BeCl2 (space group P213) / PBE0 / electronic permittivity 2.79 / lowest optical vibration at Γ 69 cm⁻¹ / highest vibration at Γ, with the longitudinal shift 775 cm⁻¹